According to r2SCAN+rVV10, the (10-1) facet of uzonite (As4S5) has an E_surf of 0.14 J/m².
At the r2SCAN meta-GGA level, the (110) facet of pyrochlore Y2Ti2O7 shows an E_surf of 1.30 J/m².
According to r2SCAN+rVV10, the (0001) facet of BaLa2O4 (P3m1, trigonal) has an E_surf of 0.54 J/m².
At the r2SCAN meta-GGA level, the (11-1) facet of LiBa24Sb6I29 (P1, triclinic) (remark: perhaps lowered by a distortion) shows an E_surf of 0.18 J/m².
At the r2SCAN meta-GGA level, the (210) facet of LiGa2Al3O8 (P4_332, cubic) shows an E_surf of 1.92 J/m².
According to r2SCAN meta-GGA, the (170) facet of BaPtSn2 (Cmcm, orthorhombic) has an E_surf of 0.60 J/m².
According to r2SCAN+rVV10, the (113) surface of Na4Li3Ba8AgTe8F8 (P-42m) has an E_surf of 0.55 J/m².
At the r2SCAN meta-GGA level, the (211) facet of Ba3Sc2Te2O12 (Pn-3m, cubic) (remark: may be polar) shows an E_surf of 1.42 J/m².
At the r2SCAN meta-GGA level, the (114) facet of Ru2NbSn (I4/mmm, tetragonal) shows an E_surf of 1.96 J/m².
According to r2SCAN meta-GGA, the (101) surface of Pd4SnSb3 (Imm2) has an E_surf of 0.84 J/m².
At the r2SCAN meta-GGA level, the (10-14) facet of AlVO3 (R-3, rhombohedral) shows an E_surf of 1.72 J/m².
At the r2SCAN meta-GGA level, the (21-31) facet of YHf2B6 (P6/mmm, hexagonal) shows an E_surf of 2.83 J/m².
According to r2SCAN+rVV10, the (114) surface of Ba2CaMoO6 (I4/m) has an E_surf of 1.23 J/m².
At the r2SCAN meta-GGA level, the (001) surface of Ca7Ag24AuF48 (Cmm2) shows an E_surf of 0.48 J/m².
According to r2SCAN meta-GGA, the (210) facet of Ba2TiSnO6 (Fm-3m, cubic) has an E_surf of 1.22 J/m².
According to r2SCAN meta-GGA, the (211) facet of Bi2MgS4 (Fd-3m, cubic) has an E_surf of 0.37 J/m².